Calculated properties

Calculations on tetragonal Mg4RbSb3 (space group P4/mmm) (at 4 GPa) with r2SCAN yield a cell volume per atom of 27.7 Å³/atom.
Calculations on trigonal Si3C (space group P31m) with PET-OMAD-S (machine-learned potential) yield a cell volume per atom of 14.6 Å³/atom.